Computed values

InSbSeTe$_2$, freestanding sheet by PBE+D3(BJ) (remark: doubtful) => ionization energy 5.15 eV